{"formula": "bulk hexagonal (wurtzite) ZnO", "case": "at zero stress", "xc": "r2SCAN+rVV10", "remark": "not checked against measurements", "edge a of its 4-atom cell [Å]": 3.227, "edge b of its 4-atom cell [Å]": 3.227, "edge c of its 4-atom cell [Å]": 5.199}